First-principles data

GaCo3Hf3 [Cmcm], neutral Hf antisite on the Ga site, vs. pure elements, 42 atoms/cell by HSE06 (remark: doubtful: it includes the strain energy of another functional's geometry) → defect formation energy 1.37 eV
Pt3TiSSe7 [Cm], neutral missing Pt atom (site 1 of 3), vs. pure elements, 24 atoms/cell by optB88-vdW (remark: doubtful: it includes the strain energy of another functional's geometry) → defect formation energy 2.80 eV